formation of CH<sub>3</sub>C(O)CHC(CH<sub>2</sub>)O* and H* from acac* on the Ru(10-15) slab, acac: acetylacetonate by rev-vdW-DF2 => C-H distance in the transition state (breaking bond) 1.43 Å, magnitude of the transition state's imaginary frequency (rigid slab) 779 cm-1, net Bader charge on the adsorbate in the transition state -0.88 e, zero-point correction to the forward barrier -0.15 eV
CH<sub>2</sub>CH<sub>2</sub>I(a) → CH<sub>2</sub>ICH(a) + H(a) on the Mo(110) facet by rev-vdW-DF2 (remark: a reactant or product has no intact minimum) => C-H distance in the transition state (breaking bond) 1.57 Å, magnitude of the transition state's imaginary frequency (rigid slab) 1034 cm-1, net Bader charge on the adsorbate in the transition state -0.82 e, zero-point correction to the forward barrier -0.15 eV
the reaction Rh(C2H5)(PF3)2* → Rh(C2H4)(PF3)2* + H* on Rh(111) by rev-vdW-DF2 => C-H distance in the transition state (breaking bond) 1.53 Å, magnitude of the transition state's imaginary frequency (rigid slab) 922 cm-1, net Bader charge on the adsorbate in the transition state 0.01 e, zero-point correction to the forward barrier -0.15 eV